Calculations on RhSn4 (space group I41/acd) with PET-MAD-S 1.6 (machine-learned potential) yield a volume of 23.3 Å³ per atom.

With rSCAN, we obtain for orthorhombic Ti3HfGe4 (space group Pmmm) a density of states within about 0.4 eV of the Fermi level of 0.488 states/eV per atom.

Calculations on a neutral Sn-on-Hf antisite defect in hexagonal SnFe3Hf2 (space group P63/mmc) (36-atom cell) with MS-PBEl yield a density of states within about 0.4 eV of the Fermi level of 0.573 states/eV per atom, a spin polarisation near the Fermi level of -9.25 %, a net spin moment of the cell of 27.66 μB and a largest spin moment on one atom of 1.965 μB.

With optPBE-vdW, we obtain for the tetragonal Sc5Si3(101) surface (space group I4/mcm) (11.9 Å film) a density of states within about 0.2 eV of the Fermi level of 1.121 states/eV per atom.

Calculations on monoclinic ZnAgCuSiSe2Te2 (space group C2) with LAK yield a theoretical band gap of 0.57 eV.

Calculations on a Ti dopant on a Ta site in cubic TaC (1 in 27) with TM yield a substitution energy of -0.92 eV.

Calculations on the monoclinic Al2FeLiO6(010) surface (space group C2/m) (16.8 Å film) with HISS (remark: not the ground state) yield a largest spin moment on one atom of 2.963 μB.

Calculations on the rhombohedral MnAgSe2(11-20) surface (space group R3m) (3.7 Å film) with DFT-r2SCAN (remark: not the ground state) yield a magnetic moment of 1.00 μB per atom.

With AM05, we obtain for hexagonal InCu3 (space group P63/mmc) a density of states within about 0.4 eV of the Fermi level of 0.314 states/eV per atom.

With DFT-HSE06, we obtain for the hexagonal Sn5Mg(10-10) surface (space group P-62m) (4.9 Å film) (remark: doubtful) a density of states within about 0.2 eV of the Fermi level of 0.661 states/eV per atom.

Calculations on the rhombohedral CoY2MgO6(11-20) surface (space group R-3) (5.4 Å film) with DFT-HSE06 yield an ionization energy of 7.13 eV.

With SG4, we obtain for Ba5Mg4Ga (space group P4/mmm) (remark: doubtful: it includes the strain energy of another functional's geometry) a formation energy of -0.10 eV per atom.

With LC-ωPBE, we obtain for orthorhombic Hg2Cd3S4Se (space group F222) a theoretical widest gap near the Fermi level of 5.673 eV and a theoretical gap between filled and empty levels of 5.673 eV.

Calculations on the (10-10) surface of Ni2Cu3Al3 (space group P-62m) (16.8 Å film) with HSEsol yield a work function of 4.63 eV.

Calculations on monoclinic HgZnBe2S4 (space group Pm) with DFT-r2SCAN yield a longitudinal speed of sound in a polycrystal of 5.316 km/s, a transverse speed of sound in a polycrystal of 2.908 km/s and an elastic Debye temperature of 367.6 K.

Calculations on orthorhombic CdCa2Sb2 (space group Pnma) with SevenNet-0 (machine-learned potential) yield a formation energy of -0.82 eV per atom.